Calculated properties

[RPBE//r2SCAN+rVV10] Si(110) with a monolayer of H (one on each outermost Si atom), etch step (*Si)(*SiH)2SiH + H2(g) → (*SiH)2SiH2 + *SiH (H2 breaking the Si-Si back bond), supercell cross-section 1.25 nm² (remark: not checked against measurements): reactant adsorption energy (negative if bound) = 0.01 eV, ΔE_rxn from isolated reactants to product = 0.53 eV